Q: What does r²SCAN+U give for CoSc$_2$HfO$_6$ [No. 73]?
A: The calculated density is 5.94 g/cm³ and the energy relative to competing phases is 15 meV per atom.

Q: What does r2SCAN give for CuPt3O4 [Cmmm] (remark: the magnetic order is undecided)?
A: The total magnetic moment per atom is 0.07 μ_B/atom.

Task: estimate the r2SCAN result for Sn(PO$_4$)(OH)·H$_2$O [No. 14].
Answer: bulk elastic modulus 63 GPa

Task: estimate the HSE06 result for IrGa [No. 198].
Answer: theoretical band-gap energy 0.06 eV